Simulation summary

formula & symmetry & theory & result \\
\hline
monoclinic Sc$_{8}$Ni$_{2}$In & C2/m, monoclinic & DFT-r2SCAN & modulus of the indium nuclear quadrupole coupling e²Qq/h 38.9 MHz; max. NQR freq. (In) 6.05 MHz \\
monoclinic Pd$_{8}$SbAs$_{2}$ & C2/m, monoclinic & DFT-r2SCAN & modulus of the arsenic nuclear quadrupole coupling e²Qq/h 32.0 MHz; max. NQR freq. (As) 16.6 MHz \\
RbTaOBr4 & C2 & r2SCAN+rVV10 & modulus of the tantalum nuclear quadrupole coupling e²Qq/h 4231 MHz; max. NQR freq. (Ta) 906 MHz; principal component of the electric field gradient at the oxygen site -0.95 ×10²¹ V/m²; O quadrupolar asymmetry parameter η$_{Q}$ 0.66; modulus of the oxygen nuclear quadrupole coupling e²Qq/h 0.587 MHz; max. NQR freq. (O) 0.164 MHz \\
cubic Cr$_{3}$Co$_{2}$N & P4$_{1}$32, cubic & DFT-r2SCAN & modulus of the cobalt nuclear quadrupole coupling e²Qq/h 24.5 MHz; max. NQR freq. (Co) 5.19 MHz; principal component of the electric field gradient at the nitrogen site -0.57 ×10²¹ V/m²; N quadrupolar asymmetry parameter η$_{Q}$ 0.16; modulus of the nitrogen nuclear quadrupole coupling e²Qq/h 0.282 MHz; max. NQR freq. (N) 0.223 MHz \\
orthorhombic Ta$_{2}$Ni & Fmmm, orthorhombic & DFT-r2SCAN & modulus of the nickel nuclear quadrupole coupling e²Qq/h 12.4 MHz; max. NQR freq. (Ni) 6.32 MHz \\
orthorhombic CuScSn$_{2}$S$_{5}$ & Cmc2$_{1}$, orthorhombic & DFT-r2SCAN & modulus of the scandium nuclear quadrupole coupling e²Qq/h 5.68 MHz; max. NQR freq. (Sc) 1.19 MHz \\
ZnTa2O6 & Imm2 & DFT-r2SCAN & modulus of the tantalum nuclear quadrupole coupling e²Qq/h 807 MHz; max. NQR freq. (Ta) 163 MHz \\
Sr4MgGa & C2/c & DFT-r2SCAN & modulus of the gallium nuclear quadrupole coupling e²Qq/h 38.2 MHz; max. NQR freq. (Ga) 19.4 MHz \\